Computed values

LAK on r2SCAN geometries run on amorphous multicomponent oxide with In, Ga and Zn cations in a mole ratio of 5:1:3, In atom (bonded to 5 O at 2.08 to 2.37 Å), quenched, defect-free, sample ID 4 (remark: such values missed their lab check, which had only other elements; a learned potential made the glass) finished: QCC C_Q for In-115 = 155 MHz